DFT results

| formula | theory | remark | jump rate per path along the easiest diffusion direction at 25 °C [s⁻¹] | jump rate per path along the easiest diffusion direction at 100 °C [s⁻¹] | jump rate per path along the easiest diffusion direction at 250 °C [s⁻¹] | jump rate per path along the easiest diffusion direction at 400 °C [s⁻¹] |
|---|---|---|---|---|---|---|
| silver adatom on platinum (100) | transition-state theory on r²SCAN+rVV10 | this method missed its lab check on barriers | 980 | 76000 | 1.1e+07 | 1.7e+08 |